Simulation summary

## K adatom on a free-standing 1H-WS2 monolayer with two neighbouring V_S2 column vacancies, top and bottom S missing in each, at the relaxed adatom position
r2SCAN+rVV10 results
nearest-neighbour K–S distance: 3.41 Å